Simulation summary

Formula	Method	Remark	Activation barrier from the separately adsorbed reactants [eV]
the reaction C2H2* + O* → CHC* + OH* on Ru(0001)	optB88-vdW//rev-vdW-DF2	the same calculation in rev-vdW-DF2 missed its lab check	1.88
reaction MoCp2* + H* → Mo(Cp)* + CpH* on Mo(111)	rev-vdW-DF2	this method missed its lab check; the saddle is only one stage's, and another may be higher; DFT didn't follow the whole path	1.36